Calculated properties

formula  symmetry  case  theory  ionization energy [eV]
O5 Ta1 V1  #85  (001) surface  r2SCAN+U+rVV10  9.11
YB3O6  P-1  (101) surface  r2SCAN+rVV10  7.00
BaSr3Ti2Ge2O12  P4/mmm  (101) surface  r2SCAN  5.30
Ba4 P2 S1  #62  (001) surface  r2SCAN+rVV10  1.73
O15 Pb5 Ti4 Zr1  #35  (150) surface  r2SCAN  5.58
LiZn2AlO4  Pmn21  (110) surface  r2SCAN  6.30
BaHf2SnS6  Pmc21  (010) surface  r2SCAN+rVV10  5.73
Nb4 O5  #137  (201) surface  r2SCAN+rVV10  3.96
Bi1 La3 O3  #12  (100) surface  r2SCAN  2.14
Ag2HgSI2  Cmc21  (310) surface  r2SCAN+rVV10  6.14
Cl2 In1 Tl1  #225  (210) surface  r2SCAN+rVV10  5.42
Mg1 Nb1 O3  #165  (01-14) surface  r2SCAN  3.49